DFT results

crystal & case & theory & remark & decadic logarithm of the rate coefficient in s⁻¹ for reaction out of the adsorbed state at 250 °C \\
\hline
W (110), bare & reaction Mo(CO)6 → Mo(CO)5* + CO* at a full inhibitor layer of methanesulfonic acid (bound by MeSO3H → CH3SO3* + ½ H2; 6.1 per nm²), 1.48 nm² cell, gas at 10 Pa & transition-state theory on optB88-vdW//r²SCAN+rVV10 & not checked against measurements; from a constrained structure, not a true saddle; with estimated vibrations & -65.4 \\